First-principles data

a single gas-phase pair of neutral K and Sc atoms (lowest state found, head-on (180° c.m. scattering), c.m. energies) was studied in scalar-relativistic CCSD(T) (remark: not checked against measurements), where its distance of closest approach r0 at E = 1000 eV equals 0.477 angstrom and its distance of closest approach r0 at E = 3000 eV equals 0.3119 angstrom. Within HSE06 on r2SCAN geometries, the metal atom (of those within 4 Å) whose 1s level changes most at an O vacancy (charge +2) in amorphous InGaZnO4 of low density (4.75 g/cm³) (remark: such values missed their lab check, which had only other elements; a learned potential made the glass; some sites aren't minima in HSE06; some sites include a lasting rearrangement of the glass) is found to have a ¹¹⁵In C_Q magnitude (mean of 13 In sites) of 360 MHz, a min abs(C_Q) for ¹¹⁵In over 13 sites where that atom is In of 186 MHz, a ¹¹⁵In quadrupole coupling e²qQ/h (C_Q), largest magnitude among 13 sites occupied by In of 646 MHz, a standard deviation (1σ) of the magnitude of the ¹¹⁵In quadrupolar coupling constant C_Q over 13 In sites of 127 MHz, a mean magnitude of the ¹¹⁵In quadrupolar coupling constant C_Q over the 10 sites coordinated by 4 O of 401 MHz and a mean magnitude of the ¹¹⁵In quadrupolar coupling constant C_Q over the 3 sites coordinated by 5 O of 222 MHz. BuSH adsorbed on W(110), with half a layer of O in threefold hollows (2×1) (not dissociated, surface concentration 0.88E14 cm-2) was studied in r2SCAN+rVV10 (remark: at best metastable, as a reacted form is lower in r2SCAN+rVV10), where its adsorbate charge state from Bader charge analysis (net charge, electron gain negative) equals 0.02 e and its ΔΦ equals -1.10 eV. [Fe(C2H8N2)2(H2O)2]³⁺ dissolved in water (octahedral, doublet, ligand bound by 4 amine N; ligand, in any protonation state: ethylenediamine) was studied in ωB97M-V/SMD//B3LYP-D4 with 12 explicit outer waters, where its net IAO charge on the outer-sphere waters equals 0.54 e. Within r2SCAN + T-matrix and Boltzmann transport, P on In's site in bixbyite In2O3 (Ia-3) (C2-symmetric In site, charge +2, no free-carrier scattering, 1e20 defects/cm³) (remark: this method missed its lab check on dopants that give free carriers; the defect's scattering is probably a little low) is found to have a LTC at 300 K with the defect modelled solely by changes in interatomic force constants of 8.15 W/m-K. The reaction BuSH → SH* + C4H9* (BuSH = butanethiol) on bare Cu(111) (0.88 nm² cell) was studied in rev-vdW-DF2//r2SCAN+rVV10 (remark: not checked against measurements), where its ΔE, separated reactants → adsorbed products, annealed surface equals -0.78 eV. K at the Zn position in zincite (zinc monoxide) (spin-polarized, total moment 1 μB at charge state 0 and 0 μB at charge state -1) was studied in DD-r2SCAN (remark: such barriers missed their lab check, and real ones can be far lower), where its classical activation energy for electron capture at charge 0, from the CC diagram equals 0.42 eV. the gas-phase dissociative ionization e⁻ + i-C3F7I → CF3CICF3 + F⁺ + 2 e⁻ (parent molecule: heptafluoro-2-iodopropane) was studied in ωB97M-V//ωB97X-D3(BJ), where its minimum energy thermochemically required for the reaction at 0 K equals 21.88 eV. the gas-phase reaction Ir(EtCp)(cod) → Ir(cod) + EtCp (cod: 1,5-cyclooctadiene) was studied in a collision-limit estimate on ωB97M-V//PBE0-D3(BJ) (remark: not checked against measurements), where its upper limit of log10 k∞ (k∞ in s⁻¹) at 200 °C equals -31.7, its upper limit of log10 k∞ (k∞ in s⁻¹) at 300 °C equals -22.4 and its upper limit of log10 k∞ (k∞ in s⁻¹) at 400 °C equals -15.9. Within LAK, a V_O defect in the TiN(001)–m-ZrO2(010)–TiN(001) sandwich (at interface 1, 2.0 Å away from the last atomic plane of the electrode, bonded to 1×Ti and 2×Zr, 9.2×10¹³ cm⁻²) (remark: one site in one model; only its sign was checked against measurements) is found to have a shift in electron barrier height (positive if the EWF increases) of -0.05 eV. Within ωB97M-V//ωB97X-D3(BJ), dissociative electron capture by gaseous MoI4 to give MoI3 + I⁻ (remark: not checked against measurements) is found to have a minimum energy thermochemically required for the reaction at 0 K of -0.90 eV. the aqueous cleavage of the Sn-O bond of Sn(OH)3-OIn(OH)2(H2O) (a cluster model of an oxide of In, Ga, Zn or Sn, such as IGZO or ITO) by OH⁻ (explicit solvation by 3 extra waters, 1 molar etchant, hydrolytic mechanism) was studied in LC-ωPBE-D3(BJ)/SMD//B3LYP-D4 (remark: this method missed its lab check; the change with temperature is unreliable; the metal has fewer neighbors than in many solids, so may react far more easily than its film; the metal may hold too few waters; ωB97M-V's barriers on metals are below measured ones; forms with a further bridge, which can be much lower, were left out), where its log10(k_Eyring/s⁻¹) per bond at 80 °C with 1 mol/L etchant equals 7.0. Within r2SCAN + T-matrix and Boltzmann transport, the point defect Ni(i) in zinc blende BP (charge-neutral) (remark: this method missed its lab check) is found to have a critical defect density nc for a 10% loss of lattice thermal conductivity (LTC) at 300 K of 4.3e+18 per cm³ and a critical defect density nc for a 50% loss of lattice thermal conductivity (LTC) at 300 K of 8.3e+19 per cm³. Within PBE0-D3(BJ)/SMD//B3LYP-D4 with no outer waters, the ligand-exchange equilibrium [SbF2(OH)4]⁻ + HF ⇌ [SbF3(OH)3]⁻ + H2O in water (remark: not checked against measurements, and ωB97M-V/SMD's mean absolute error on binding constants is 8.1 log units) is found to have a log K at 25 °C of 6.3. gaseous SiFCl2I (name: dichlorofluoroiodosilane) was studied in binary-encounter-Bethe (BEB) theory on Hartree-Fock orbitals with an ωB97M-V threshold (remark: not checked against measurements), where its total electron-impact ionization cross section at the peak equals 13.8 Å² and its electron energy at the peak of the ionisation cross section equals 70 eV. Within LAK on r2SCAN geometries, an O atom (bonded to 1 Ga and 2 Zn; 3.43 Å from the defect) at interstitial H (charge -1; as H on metal; nearest metals Ga at 1.6 Å, Ga at 2.2 Å, Ga at 3.0 Å, Zn at 3.1 Å and Zn at 3.3 Å) in a-GaZnO (Ga:Zn = 1:1) (remark: such values missed their lab check; a learned potential made the glass; usually not the lowest form at this charge) is found to have a ¹⁷O quadrupole coupling C_Q (eQV_zz/h) of 4.71 MHz. the thermal ALD cycle MoOF4 / purge / SiH4 / purge for Mo on Mo(110) (doses: 10 Pa for 2 s then 100 Pa for 10 s, with 5 s purges) was studied in a mean-field microkinetic model on RPBE//rev-vdW-DF2 (worse than guessing on published processes) (remark: this model missed its lab check; some by-products' volatility is assumed; self-limited growth), where its net areal density of Mo atoms added per cycle at 100 °C equals 0.64 atoms/nm², its net areal density of Mo atoms added per cycle at 200 °C equals 7.1 atoms/nm², its net areal density of Mo atoms added per cycle at 300 °C equals 9.5 atoms/nm² and its net areal density of Mo atoms added per cycle at 400 °C equals 6.2 atoms/nm². A free-standing 0.23 nm thick (110) film of WSi2 (I4/mmm) (1 atomic layer, 300 K, current along [1-10]) was studied in PBEsol on rescaled r2SCAN geometries (remark: not checked against measurements), where its width-normalised ballistic conductance for a chemical potential shift of -0.2 eV equals 4.62 G₀/nm, its width-normalised ballistic conductance for a chemical potential shift of -0.1 eV equals 4.96 G₀/nm, its width-normalised ballistic conductance for a chemical potential shift of +0.1 eV equals 5.07 G₀/nm and its width-normalised ballistic conductance for a chemical potential shift of +0.2 eV equals 4.87 G₀/nm. The point defect Sb(Si) in low quartz (SiO2) (charge 0, spin 1/2, about C1 symmetry, nucleus: Si with 4 O at 1.60 to 1.63 Å, 3.08 Å from the atom with the most spin) was studied in HSE06, where its Voronoi spin population of the atom equals 0.000 electrons, its l = 0 projected spin population in the atom's PAW sphere equals -0.001 electrons, its PAW-sphere p spin population of the atom equals -0.002 electrons and its d-orbital spin population in the atom's PAW sphere equals 0.001 electrons. γ-MoC (relaxed using the r2SCAN functional) was studied in r²SCAN, where its ballistic-limit conductance per cross-sectional area, current crossing the (0001) plane equals 0.337 ×10¹⁵ S/m², its ballistic-limit conductance per cross-sectional area, current crossing the (10-10) plane equals 0.437 ×10¹⁵ S/m², its ballistic-limit conductance per cross-sectional area, current crossing the (11-20) plane equals 0.440 ×10¹⁵ S/m² and its ballistic-limit conductance per cross-sectional area, current crossing the (10-11) plane equals 0.441 ×10¹⁵ S/m². polar orthorhombic Pca2₁ Hf0.5Zr0.5O2 with La on an Hf site paired with a vacant O site at the 180° domain wall on (010) (Pbca-like DW, reversed tetragonal mode, in-register polar layers, c-layered cations, q = +1, pair at nonpolar parent positions (0, 0, 0) and (0.25, -0.25, 0.25), O site (CN = 3), ADW = 53 Å² per pair, DW motion via the through-cation-plane O path) was studied in HSE06 on r2SCAN+rVV10 geometries (remark: not checked against measurements; the defect's form is only metastable; uncorrected for its images' field, which can attract the wall), where its ΔE‡ of the domain-wall step through the defect, easier direction equals 0.764 eV, its activation energy of the single wall step that crosses the defect, taken in the harder direction equals 0.938 eV, its overall energy barrier for the domain wall to pass the defect, easier direction equals 1.019 eV and its overall activation energy for the domain wall to cross the defect, harder direction equals 1.083 eV. Within DD-r2SCAN, the V(O)–Cl(O) center in alpha-Al2O3 (#167) (energetically preferred configuration in each charge state) (remark: the pair may not be bound; the supercell may bias an open shell's anisotropy; not checked against measurements) is found to have a strain derivative of the defect formation energy, dE_f/dε, for biaxial tension in the (001) plane, q = +2, EF at the VBM of -206 meV/%, a strain sensitivity of the defect formation energy under [100] uniaxial tensile stress, signed minimum over orientations (q = +2, Fermi level at VBM) of -129 meV/% and an upper limit over orientations of the formation energy vs. tensile strain slope, uniaxial stress along [100], charge +2, Fermi energy at the valence band edge of -33 meV/%. CH3F adsorbed at the Si-terminated (011) face of MnP-structured RhSi, with axes b < a < c was studied in detailed balance with unit sticking on r2SCAN+rVV10//rev-vdW-DF2 (remark: the same calculation in rev-vdW-DF2 missed its lab check on binding energies), where its log10 of the thermal desorption rate constant k_des in s⁻¹ at 200 °C equals 11.1, its log10 of the thermal desorption rate constant k_des in s⁻¹ at 300 °C equals 11.6 and its log10 of the thermal desorption rate constant k_des in s⁻¹ at 400 °C equals 11.9. perovskite SrTiO3 with 3 Sr replaced by Ba in a supercell of 4 formula units (lowest arrangement found, (111) film at +2% biaxial strain, space group Pm, pseudocubic axes a ≤ b ≤ c) was studied in r2SCAN+rVV10 (remark: not checked against measurements; for one orientation of the dopants; the cell is polar, so this may be a frozen ferroelectric's response; omits the quantum motion that keeps real SrTiO3 non-polar; includes local shifts around the defects), where its ionic contribution to the polarization based on formal charges equals 28.1 μC/cm2. Within PBE0-D3(BJ)//ωB97X-D3(BJ), the product complex of the gas-phase reaction Hf(CH3O)(MeCp)2(CH3) + Si(NH2)4 → Hf(NHSi(NH2)3)(MeCp)2(CH3) + CH3OH (singlet; second reactant: a molecular model of an amino group; surface modeled: silicon nitride) (remark: not checked against measurements) is found to have a H − H(separated reactants) at 298 K of 16.5 kJ/mol. The point defect F(O) in m-ZrO2 (charge 0, spin 1/2, on the O site with 3 Zr at a mean 2.09 Å, about C1 symmetry, nucleus: Zr with 7 O at 2.08 to 2.27 Å, 3.25 Å from the atom with the most spin) was studied in HSE06 (remark: hardly checked against measurements for such a metal; the orbital term is left out, and may be large; the isotropic part lacks core polarization), where its b(⁹¹Zr) (axial hf coupling, A∥ = a + 2b) equals -6.12 MHz. Within ωB97X-D3(BJ), gaseous Zr(NEt2)⁺ (triplet, rearranged, cation of: (diethylamido)zirconium) is found to have a Zr–N interatomic distance of 1.918 angstrom. The reaction B-N + H2 → B-H + H-N of one molecule with one B-N bond in amorphous sp²-bonded BN (at one 1.51 Å bond picked for a low transition state and for a low product, with the attacked B bonded to 3 N, and the leaving N to 3 B at angles of 105° and 135° to the bond) was studied in r2SCAN on r2SCAN+rVV10 geometries (remark: the same calculation in r2SCAN+rVV10 missed its lab check on reaction energies; the glass is a bond-switching model), where its energy change on reaction, starting from the free gas and the gas-free glass (negative when favoured) equals -2.47 eV. dissociative electron ionization of gaseous Sr(allyl) to Sr⁺, an allyl radical and 2 electrons was studied in r2SCAN-D4//ωB97X-D3(BJ) (remark: not checked against measurements), where its minimum energy thermochemically required for the reaction at 0 K equals 7.21 eV. gaseous PtMe⁻ (singlet, anion of: methylplatinum) was studied in ωB97X-D3(BJ), where its E_ZPE equals 0.939 eV, its ω_min (harmonic) equals 618 cm-1 and its harmonic wavenumber of the highest-frequency mode equals 3012 cm-1. interstitial H in a stack of amorphous HfO2 between TiN(001) electrodes with 5.2 more O per nm² (3.2 Å inside the electrode from interface 1, 8.6×10¹³ per cm²) was studied in PBEsol (remark: one site in one model; only its sign was checked against measurements), where its shift in electron barrier height (positive if the EWF increases) equals 0.00 eV. Within PBEsol on r2SCAN+rVV10 geometries, a shorted capacitor of wurtzite AlN (0001) between LaO-ended LaNiO3(001) electrodes (8 cation planes thick, cubic perovskite LaNiO3 strained to fit the film, abrupt single-domain model) (remark: not checked against measurements; an electrode reconstructed; a band edge is near the Fermi level in r2SCAN+rVV10, so carriers may spill into the film) is found to have an internal electric field along the film normal (positive along the polarization) of -23.3 MV/cm.